First-principles data

SrLaCoH6 (F-43m), Pd substituting for Co, 1 in 8 by PBEsol+DMFT => largest long-lived d-shell local moment in the paramagnetic state 0.771 μB, max. d-shell μ_inst 1.428 μB
Mn2AgAl3 (P4/mmm, No. 123), (101) surface, t_film = 10.7 Å by PBEsol+DMFT => largest long-lived d-shell local moment in the paramagnetic state 3.607 μB, max. d-shell μ_inst 3.723 μB